First-principles data

According to CHGNet 0.3.0+D3(BJ) (machine-learned potential), Hf3ZrSi4S4 (I4mm) (+1.6% biaxial strain parallel to (100), zero out-of-plane strain) has an energy relative to the unstrained cell of 9.428 meV/atom and a mean in-plane stress, positive in tension of 4.874 GPa.